DFT results

tetragonal CoLa2O6Ti (space group P4/mmm) by RPBE (remark: doubtful: it includes the strain energy of another functional's geometry) → E_form -2.6 eV atom⁻¹
rhombohedral CHfSiTa (space group R3m) by PET-MAD-S 1.6 (machine-learned potential) → E_form -0.7 eV atom⁻¹
rhombohedral gallium monophosphide (space group R-3m) by GGA-PBE → E_form -0.3 eV atom⁻¹; vs experiment: GaP (F-43m): formation enthalpy -103.8 kJ/mol, or -0.5379 eV/atom (from red phosphorus)
monoclinic Bi2Ni3Sn2 (space group C2/m) by r²SCAN → E_form 0.0 eV atom⁻¹
orthorhombic Al6VY (space group Cmmm), Amm2 configuration, 80% heteroatomic pairs by GGA-PBE (remark: doubtful: it includes the strain energy of another functional's geometry) → E_form -0.2 eV atom⁻¹
Mg3ZnO4 (space group P4/mmm) by RPBE → E_form -2.4 eV atom⁻¹
hexagonal AsBrCa2 (space group P-6m2) by GGA-PBEsol → E_form -1.4 eV atom⁻¹
monoclinic GaInSeTe (space group Cm) by PBEsol+D3(BJ) (remark: doubtful: it includes the strain energy of another functional's geometry) → E_form -0.3 eV atom⁻¹
monoclinic AlGaIn2Se6 (space group Cm) by GGA-PBEsol → E_form -0.5 eV atom⁻¹
hexagonal beryllium silicon nitride (space group P-6m2) by GGA-PBE → E_form -0.2 eV atom⁻¹
monoclinic Al2GaN6Sc3 (space group Cm) by GGA-PBEsol → E_form -1.5 eV atom⁻¹
trigonal InN3Sc2 (space group P3m1) by PET-OMAD-S (machine-learned potential) → E_form -1.2 eV atom⁻¹
Sr2Hg4CdTl (space group R-3m) by LAK (remark: doubtful: it includes the strain energy of another functional's geometry) → E_form -0.1 eV atom⁻¹
orthorhombic Ga4Mo3Ti3 (space group Amm2) by PET-MAD-S 1.6 (machine-learned potential) → E_form -0.4 eV atom⁻¹
monoclinic Ge2N4Si (space group P21/m) by r²SCAN (remark: doubtful: it includes the strain energy of another functional's geometry) → E_form -0.5 eV atom⁻¹
NiMnSSe (space group R3m) by GGA-PBEsol → E_form -0.3 eV atom⁻¹
SnGe2 (space group Pnnm) by GGA-PBEsol (remark: doubtful: it includes the strain energy of another functional's geometry) → E_form 0.3 eV atom⁻¹
tetragonal CuORb (space group I4/mmm), I-4m2 symmetry prior to optimization by r²SCAN → E_form -1.1 eV atom⁻¹
RbAgCoO2 (space group Cccm) by PBE+U → E_form -1.0 eV atom⁻¹
hexagonal C2SiTi (space group P63mc) by r²SCAN → E_form -0.3 eV atom⁻¹
Ti3Co2Ni2Si5 (space group Pmm2) by r²SCAN (remark: doubtful: it includes the strain energy of another functional's geometry) → E_form -0.5 eV atom⁻¹
orthorhombic Co5Ge2Ni3Si2 (space group Pmm2) by r²SCAN (remark: doubtful: it includes the strain energy of another functional's geometry) → E_form -0.2 eV atom⁻¹
rhombohedral N2TiZr (space group R-3m) by GGA-PBE → E_form -1.7 eV atom⁻¹
rhombohedral AlN2Y (space group R-3m) by GGA-PBE (remark: doubtful: it includes the strain energy of another functional's geometry) → E_form -1.2 eV atom⁻¹
hexagonal zinc monoselenide (space group P63/mmc) by PBE+D3(BJ) → E_form -0.4 eV atom⁻¹; vs experiment: ZnSe (F-43m): formation enthalpy -163 kJ/mol (298 K)
cubic Ge2O6TaY (space group Fm-3m) by MACE-MPA-0 (machine-learned potential) → E_form -2.0 eV atom⁻¹
trigonal HgMnS2 (space group P3m1) by MACE-MPA-0 (machine-learned potential) → E_form -0.3 eV atom⁻¹
CuInSi (space group I4mm) by PET-OMAD-S (machine-learned potential) (remark: doubtful: it includes the strain energy of another functional's geometry) → E_form 0.2 eV atom⁻¹
trigonal Mo2Se3Te5Zr2 (space group P3m1) by GGA-PBE (remark: doubtful: it includes the strain energy of another functional's geometry) → E_form -0.6 eV atom⁻¹
orthorhombic GeSiSn2 (space group Pmm2) by r2SCAN+D3(BJ) → E_form 0.1 eV atom⁻¹
trigonal As2Ga3Sb (space group P3m1) by GGA-PBEsol → E_form -0.2 eV atom⁻¹
trigonal Cd2Hg3MgSe6 (space group P3m1) by r²SCAN → E_form -0.6 eV atom⁻¹